Formula	Symmetry	System	Theory	Remark	Result	expt.
rhombohedral MgCu2Zn4(0001) surface	R-3m	6.2 Å film	GGA-PBEsol	doubtful	density of states within about 0.2 eV of the Fermi level 0.378 states/eV per atom	-
orthorhombic Nb3Mo13	Amm2	V_Mo^× (site 5 of 7), 32-atom cell, Mo-rich	PET-OMat-S (machine-learned potential)	-	formation energy 3.0 eV	-
metacinnabar (mercury sulfide)	-	Mn_Hg, 1 in 16	HSE06	doubtful: it includes the strain energy of another functional's geometry	substitution energy -1.8 eV	-
Heusler MnFe2Si	-	Lu_Mn, 1 in 8	MS-PBEl	-	density of states within about 0.4 eV of the Fermi level 0.461 states/eV per atom; spin polarisation near the Fermi level 70.45 %; net spin moment of the cell 19.99 μB; largest spin moment on one atom 2.681 μB	-
trigonal HgZn2STe2	P3m1	S_Te^× (next to 3 Hg and 1 Zn), 24-atom cell	r2SCANh	-	computed widest gap near the Fermi level 0.723 eV; computed gap between filled and empty levels 0.723 eV	-
trigonal BaFeTeO6	P312	Te_i^×, 27-atom cell	HSE06	doubtful	computed widest gap near the Fermi level 1.132 eV	-
triclinic ordered MgSi0.75Ge0.25P0.5As1.5	P1	-	PET-OMAD-S (machine-learned potential)	-	formation energy -0.3 eV/atom	-
tetragonal Pd5AuIn2	I4/mmm	V_Pd^× (next to 4 In and 8 Pd), 32-atom cell, from the pure elements	GGA-PBEsol	-	formation energy 1.4 eV	-
NiAu2	I4/mmm	-	r²SCAN	-	density of states within about 0.4 eV of the Fermi level 1.147 states/eV per atom	-
tetragonal Pt9ZnIn2	P4/mmm	-	OFR2	-	density of states within about 0.4 eV of the Fermi level 0.727 states/eV per atom	-
rhombohedral Sc8As3SeS4	R-3m	Te_S (site 1 of 2), 1 in 8	r2SCAN+SOC	-	density of states within about 0.4 eV of the Fermi level 0.442 states/eV per atom	-
hexagonal GdAgSi	P-62m	-	r²SCAN	without LO-TO splitting	highest zone-center phonon 276 cm-1	-
rhombohedral TiSn3S6Se2	R-3m	Se_Sn^×, 24-atom cell	r²SCAN	-	mean outward shift of the defect site's first shell of neighbours -0.043 Å; largest shift of a host atom 0.076 Å	-
tetragonal YSc2Sb3	I4/mmm	-	GGA-PBEsol	-	elastic constant C33 168.9 GPa; elastic constant C44 23.05 GPa; Poisson's ratio (Hill average) 0.272; longitudinal speed of sound in a polycrystal 4.524 km/s; transverse speed of sound in a polycrystal 2.533 km/s; elastic Debye temperature 283.7 K	-
Tl2ZrBr6	-	(001) thin film, about 12 Å thick (on the ordered crystal's own axes), with I for the outermost Br	TM	-	computed smallest direct gap 2.415 eV	-
Ba3LaO4	Pmn21	(110) surface, 11.5 Å film	optPBE-vdW	-	density of states within about 0.2 eV of the Fermi level 0.395 states/eV per atom	-
Bi2Ti4O11	P-1	Se substituting for O (site 5 of 6), 1 in 22	mBEEF	doubtful: it includes the strain energy of another functional's geometry	substitution energy 5.1 eV	-
tetragonal SrPd2Si2(100) surface	I4/mmm	8.5 Å film	GGA-PBEsol	-	density of states within about 0.2 eV of the Fermi level 0.609 states/eV per atom	-
monoclinic SrBi2O4	C2/m	P_O (site 2 of 4), 1 in 16	r2SCAN+rVV10	-	substitution energy 4.9 eV	-
monoclinic ordered Ga0.5Al0.5As0.875Sb0.125	Cm	In_Al (site 4 of 4), 1 in 8	LDA	doubtful: it includes the strain energy of another functional's geometry	substitution energy 0.7 eV	-
tetragonal HfTaN	P4/nmm	Bi_Ta, 1 in 8	r²SCAN	-	lattice constant a 3.263 Å; lattice constant c 8.024 Å; mean distance from the doped site to its nearest neighbour 2.447 Å; change in volume per atom 1.104 %	-
MgPtNiAl	F-43m	(110) surface, 12.8 Å film	HSE06	-	work function 4.4 eV	-
triclinic Ca2CrN3(100) surface	P-1	9.4 Å film	revTPSS	-	computed smallest direct gap 0.930 eV	-
TiTa3W2N6	P3m1	neutral W vacancy (site 1 of 2), 48-atom cell	GGA-PBEsol	-	density of states within about 0.4 eV of the Fermi level 0.305 states/eV per atom; spin polarisation near the Fermi level -2.15 %; net spin moment of the cell 0.445 μB; largest spin moment on one atom 0.060 μB	-
tetragonal FrRb2TaTe4(100) surface	I-42m	8.7 Å film	HISS	-	electron affinity 3.1 eV	-
tetragonal SrPdAuSi2(100) surface	I-4m2	6.5 Å film	r²SCAN	-	computed band gap 0.0 eV	-
monoclinic In5Al2NP6	Cm	-	SevenNet-l3i5+D3(BJ) (machine-learned potential)	-	shear modulus (Hill average) 32.53 GPa; Young's modulus (Hill average) 84.47 GPa; Poisson's ratio (Hill average) 0.298; Vickers hardness (empirical estimate) 4.913 GPa	-
trigonal NaAgCdSe2(11-20) surface	P3m1	8.7 Å film	HSE06	-	computed smallest direct gap 2.418 eV	-
orthorhombic MgCdZnTe3(010) surface	Imm2	11.2 Å film	optB86b-vdW	-	electron affinity 3.9 eV	-
δ-Al3Ni2	P-3m1	Bi substituting for Ni, 1 in 12	mBEEF	doubtful: it includes the strain energy of another functional's geometry	substitution energy 4.5 eV	-
tetragonal TaTi2O6(001) surface	P42/mnm	17.9 Å film	BLYP	-	magnetic moment 0.0 μB/atom	-
delafossite YCuO2	R-3m	Si_O, 1 in 14	DD-r2SCANH	-	computed widest gap near the Fermi level 2.462 eV; computed gap between filled and empty levels 2.462 eV; net spin moment of the cell 2 μB; largest spin moment on one atom 0.395 μB	undoped YCuO2 (phase not stated): optical gap = 3.5 eV